An O atom (neighbours In at 2.14 Å (which has 6 O), In at 2.20 Å (5 O), In at 2.21 Å (6 O)) in amorphous InGaZnO_x (In/Ga/Zn molar ratio 5/1/6) (defect-free, quenched sample 2, 1 eV broadening, energy scale calibrated to ZnO's measured peak) was studied in r²SCAN with half a core hole (remark: such values missed their lab check; a learned potential made the glass), where its onset of the O K-edge absorption (where the cross-section reaches 0.25 Mb) equals 530.85 eV, its centroid of the O K-edge absorption (over 528 to 548 eV) equals 538.10 eV, its peak energy of the O K-edge absorption (1st of 2 peaks) equals 533.0 eV and its peak energy of the O K-edge absorption (2nd of 2 peaks) equals 537.4 eV.
An O atom (bonded to 2 Ga and 1 Zn; 3.65 Å from the defect) at interstitial H (charge +1; as a hydroxyl; nearest metals Zn at 2.3 Å, Ga at 2.5 Å, Zn at 2.6 Å, Ga at 2.7 Å and Zn at 3.4 Å) in amorphous-phase InGaZnO4 was studied in HSE06 on r²SCAN geometries (remark: such values missed their lab check; a learned potential made the glass), where its quadrupole coupling C_Q of ¹⁷O equals 5.05 MHz.
The oxygen-hydrogen pair (O_i–H_i) in α-quartz silicon(IV) oxide (charge 0, spin 1/2, about C1 symmetry, nucleus: Si with 5 O at 1.63 to 1.95 Å, 1.95 Å from the atom with the most spin) was studied in DD-PBE0 on HSE06 geometries (remark: the isotropic part lacks core polarization), where its isotropic ²⁹Si hyperfine coupling a equals 26.4 MHz and its axial ²⁹Si hyperfine coupling b (A∥ = a + 2b) equals -0.84 MHz.
Within r²SCAN+rVV10, Al(CH3)3 adsorbed on the bare Ru(10-10) surface (coverage 1.09 per nm², reacted: split into AlCH3 (on Ru) and 2 × CH3 (on Ru), 2 Al-C bonds opened) (remark: this method missed its lab check; counts from the monomer, though the vapour can be largely dimers; other products may be lower) is found to have a reactive adsorption energy from the gas (negative if exothermic) of -3.94 eV.